Computed values

non-crystalline SiO2 carrying 4.1 OH per nm² of surface, Si atom (in C6H14NSi; bonded to N and 2 C, and to O of the surface) of the adsorbed product of the step O-H* + SiMe3(NC4H8) → O-SiMe2(NC4H8)* + CH4, adsorbate coverage of 0.69 per nm² by HSE06 ΔSCF on r²SCAN+rVV10 geometries (remark: not checked against measurements; one small patch, and a learned potential made the glass; the surface is metastable, as it has a lower form; the product may have lower forms) => core-level Si 2p3/2 binding-energy shift (relative to Si bonded to N and 3 C in gaseous SiMe3(NC4H8)) 1.33 eV